Calculated properties

We ran optB88-vdW//rev-vdW-DF2 on N$_2$H$_4$ adsorbed on Ru(10$\bar{1}$5) in the presence of 1.8 preadsorbed ethylbenzene molecules per nm² (1.69 nm² cell, PhEt: ethylbenzene) (remark: the same calculation in rev-vdW-DF2 missed its lab check on clean surfaces; the clean surface's cell may differ in width) and found that its adsorption energy difference from the bare surface (positive if weaker) is 0.57 eV. When Mo((CH3)3CN)2Cl2 adsorbed on Mo(110) precovered with 24.0 B per nm² (1.75 nm² cell) is calculated with rev-vdW-DF2 (remark: this method missed its lab check on clean surfaces; an adsorbed state may be short-lived; it may split as it lands; the search may have missed a lower arrangement of the layer; the clean surface was searched harder than the layer), the adsorption energy difference from the bare surface (positive if weaker) is 2.01 eV. We ran rev-vdW-DF2 on RhCl(PF3)2 adsorbed on the Rh(111) surface precovered with 7.6 × 10^14 CO/cm² (1.57 nm² cell) (remark: this method missed its lab check on clean surfaces; it may split as it lands) and found that its adsorption energy difference from the bare surface (positive if weaker) is 0.76 eV. We ran optB88-vdW//rev-vdW-DF2 on adsorbed CH$_2$CH$_2$OH on Ir(111) bearing 1.9 preadsorbed 1,1,1,5,5,5-hexafluoroacetylacetonate (hfac) groups per nm² (1.61 nm² cell, hfac: hexafluoroacetylacetonate) (remark: the same calculation in rev-vdW-DF2 missed its lab check on clean surfaces; the clean surface's cell may differ in width) and found that its adsorption energy difference from the bare surface (positive if weaker) is -0.09 eV.